| formula | case | method | remark | kL (T = 300 K, boundary scattering length 20 nm) [W m-1 K-1] | kL (T = 300 K, boundary scattering length 100 nm) [W m-1 K-1] | kL (T = 300 K, boundary scattering length 1000 nm) [W m-1 K-1] |
|---|---|---|---|---|---|---|
| 4H-carborundum | Mg(C), 4H structure, magnesium relaxes away from the quasi-cubic carbon site to resemble an interstitial next to a vacancy, net charge +4, 1 × 10^20 defects/cm^3, ignoring scattering by free carriers, mean over all directions | PBEsol (partly with r2SCAN force constants) + T-matrix and Boltzmann transport | the same calculation in r2SCAN missed its lab check on dopants that give free carriers; the defect's scattering is probably a little low; from a small supercell, whose images affect the defect strongly; rough, as an atom is too loosely held to be harmonic | 21.0 | 40.6 | 70.5 |